DFT results

1. AlBN2 in Pmn2_1, at 4 gigapascals: DFT (PBEsol) cell volume per atom 8 Å3/atom
2. Sr2NiCu in R3m: DFT (PBEsol) cell volume per atom 29 Å3/atom
3. ZnP2 in I4122: PET-MAD-S 1.6 (machine-learned potential) (remark: without LO-TO splitting) maximum zone-center phonon frequency (no LO-TO splitting) 458 cm⁻¹
4. LiScSnPbO6 in R3: M06-SX (remark: doubtful: it includes the strain energy of another functional's geometry) ΔH_mix relative to LiScPb2O6 (R3) and LiScSn2O6 (R3) 4.595 meV/atom